DFT results

r²SCAN shifted to the HSE06 gap gives MnCaLiH8 (I-4) a refractive index at long wavelengths of 1.90, an electronic permittivity of 3.62, a refractive index at 589 nm of 1.94, a birefringence at long wavelengths of 0.021, a birefringence at 589 nm of 0.020 and a Abbe number of 32. r²SCAN shifted to the HSE06 gap gives AgCs2F4 (Cmce) a refractive index at long wavelengths of 1.73, an electronic permittivity of 2.98, a refractive index at 589 nm of 1.87, a birefringence at long wavelengths of 0.130, a birefringence at 589 nm of 0.298 and an onset of direct absorption at 1 per μm of 2.88 eV. r²SCAN+rVV10 shifted to the HSE06 gap gives PaLiK2S4 (P2/m) a refractive index at long wavelengths of 2.18, an electronic permittivity of 4.75, a refractive index at 589 nm of 2.30, a birefringence at long wavelengths of 0.222, a birefringence at 589 nm of 0.275 and a Abbe number of 11. r²SCAN shifted to the HSE06 gap predicts that olivine lithium tetrachlorozincate has a refractive index at long wavelengths of 1.71, an electronic permittivity of 2.93, a refractive index at 589 nm of 1.73, a birefringence at long wavelengths of 0.029, a birefringence at 589 nm of 0.031 and a Abbe number of 48. r²SCAN+U shifted to the HSE06 gap gives LiFe5O8 (P4332) a refractive index at long wavelengths of 2.22, an electronic permittivity of 4.94, a refractive index at 589 nm of 2.34, a Abbe number of 13, an onset of direct absorption at 1 per μm of 3.53 eV and a theoretical onset above band gap of 0.46 eV. r²SCAN+rVV10 shifted to the HSE06 gap gives C21H28Cl6O3 (P1) a refractive index at long wavelengths of 1.69, an electronic permittivity of 2.87, a refractive index at 589 nm of 1.72, a birefringence at long wavelengths of 0.108, a birefringence at 589 nm of 0.119 and a Abbe number of 39. r²SCAN+rVV10 shifted to the HSE06 gap predicts that C17H9Cl2NO3Zn (P-1) has a refractive index at long wavelengths of 2.04, an electronic permittivity of 4.15, a refractive index at 589 nm of 2.39, a birefringence at long wavelengths of 0.692, a birefringence at 589 nm of 1.251 and an onset of direct absorption at 1 per μm of 2.39 eV. r²SCAN shifted to the HSE06 gap gives TlAg3S2 (Pbcn) a refractive index at long wavelengths of 3.04, an electronic permittivity of 9.21, a refractive index at 589 nm of 3.71, a birefringence at long wavelengths of 0.070, a birefringence at 589 nm of 0.547 and an onset of direct absorption at 1 per μm of 1.54 eV.